hybrid DFT (HSE06) gives rhombohedral silver chromium disulfide (R-3m) a computed Eg of 1.97 eV.